First-principles data

We ran r2SCAN on the bcc W(110) / 3.5 S atoms per nm² / bcc W(110) junction (listed from the bottom up, close-packed rows parallel) (remark: an idealized interface) and found that its areal Bader charge density of the S is -3.8 e/nm².

When the metal-to-metal interface of fcc Cu(111) with an interfacial S dose of 7.5 × 10¹⁴ at/cm² (listed from the bottom up, close-packed rows parallel, the two leads twinned) is calculated with r2SCAN (remark: an idealized interface; a lower structure may exist), the areal Bader charge density of the S is -5.8 e/nm².

When the fcc Rh(111) / 3.6 S atoms per nm² / fcc Rh(111) junction (listed from the bottom up, close-packed rows parallel, the two leads aligned) is calculated with r2SCAN (remark: an idealized interface), the areal Bader charge density of the S is -1.2 e/nm².